PBE gives monoclinic hafnia in P2_1/c (remark: doubtful: it includes the strain energy of another functional's geometry) a formation energy of -3.62 eV/atom. In experiments on it, the formation enthalpy is -1144.7 kJ/mol (monoclinic, 298 K).

revTPSS predicts that As1 Nb3 P3 Ta1 in Pmm2 (remark: doubtful: it includes the strain energy of another functional's geometry) has a formation energy of -0.97 eV/atom.

r2SCAN predicts that Co1 Hf2 Mn1 in I4mm (remark: doubtful: it includes the strain energy of another functional's geometry) has a formation energy of -0.21 eV/atom.

LDA gives Cd1 Mg1 Te4 Zn2 in Pm (remark: doubtful: it includes the strain energy of another functional's geometry) a formation energy of -0.47 eV/atom.

LDA predicts that Nb2SnGeO8 in Cmm2 (remark: doubtful: it includes the strain energy of another functional's geometry) has a formation energy of -2.51 eV/atom.

PBEsol+D3(BJ) predicts that Al1 As1 Ga3 N3 in P3m1 (remark: doubtful: it includes the strain energy of another functional's geometry) has a formation energy of -0.41 eV/atom.

LAK predicts that Ge2 S2 Sn1 Te1 in Imm2 (remark: doubtful: it includes the strain energy of another functional's geometry) has a formation energy of -0.05 eV/atom.

PBE predicts that Al2 O5 Si1 in C2/c has a formation energy of -2.77 eV/atom. In experiments on Al2 O5 Si1 (sillimanite, Pnma), the formation enthalpy is -3.352 eV/atom (298 K).

r2SCAN gives Mo1 Ti1 in R-3m a formation energy of 0.20 eV/atom.

MACE-MPA-0 (machine-learned potential) gives Cr1 N2 Nb1 in P4/mmm a formation energy of -0.65 eV/atom.

PBEsol predicts that silver niobium oxide in Cmcm has a formation energy of -1.93 eV/atom.

MACE-MPA-0 (machine-learned potential) predicts that yttrium scandate in R-3c has a formation energy of -3.59 eV/atom.

PBE+D3(BJ) gives F8 Sb1 V1 in C2/m a formation energy of -2.41 eV/atom.

PBE predicts that Ag1 Nb1 in Pm-3m has a formation energy of 0.53 eV/atom.

PBE predicts that Be1 Cd2 Hg1 S4 in Pm has a formation energy of -0.55 eV/atom.

PW91 gives Mn1 N4 Sc2 Si1 in P-6m2 (remark: doubtful: it includes the strain energy of another functional's geometry) a formation energy of -0.78 eV/atom.

SCAN predicts that Ba1 Ca1 Hf2 O6 in Amm2 (remark: doubtful: it includes the strain energy of another functional's geometry) has a formation energy of -3.68 eV/atom.

revPBE predicts that nickel arsenide in P6_3/mmc (starting from the wurtzite structure) has a formation energy of 0.14 eV/atom. In experiments on NiAs (hexagonal, P63/mmc), the formation enthalpy is -72 kJ/mol (298 K).

PET-OMat-S (machine-learned potential) predicts that As1 Bi1 Ga1 In1 in Pmm2 has a formation energy of -0.07 eV/atom.

WC predicts that a two-dimensional structure of ferrous iodide (remark: doubtful: it includes the strain energy of another functional's geometry) has a formation energy of -0.24 eV/atom.

r2SCAN predicts that tantalum mononitride in P-6m2 has a formation energy of -1.33 eV/atom. As measured, TaN (hexagonal) has a formation enthalpy of -252.5 kJ/mol.

PBEsol predicts that NiAs-type PtBi in P63/mmc has a formation energy of -0.26 eV/atom.

PBEsol predicts that Ir1 Ni3 Si4 Ti4 in Pm has a formation energy of -0.94 eV/atom.

SevenNet-0 (machine-learned potential) gives Ge1 Pb1 Sn2 in Pmm2 a formation energy of 0.13 eV/atom.

PBE predicts that B1 Mn2 Ta4 in Fd-3m has a formation energy of -0.23 eV/atom.

MACE-MPA-0+D3(BJ) (machine-learned potential) predicts that B2 O7 Sc2 Sr1 in R32 has a formation energy of -3.14 eV/atom.

PBEsol predicts that zirconium(IV) sulfide in Fm-3m has a formation energy of -1.36 eV/atom. As measured, ZrS2 (hexagonal, P-3m1) has a formation enthalpy of -577.4 kJ/mol, or -1.995 eV/atom (298 K).

PBEsol predicts that CaMg14W in P-6m2 has a formation energy of 0.18 eV/atom.

r²SCAN+D3(BJ) predicts that Au1 P2 Sb1 Se6 in C2 has a formation energy of -0.10 eV/atom.

MACE-MPA-0 (machine-learned potential) gives Mo1 S3 Se1 W1 in P3m1 (remark: doubtful: it includes the strain energy of another functional's geometry) a formation energy of -0.74 eV/atom.

LDA predicts that Al1 O6 Sc2 Y1 in R3 (remark: doubtful: it includes the strain energy of another functional's geometry) has a formation energy of -3.70 eV/atom.

r²SCAN+rVV10 predicts that La2 Ni1 O6 Sn1 in P2_1/c (magnetic ordering: ferromagnetic) has a formation energy of -2.77 eV/atom.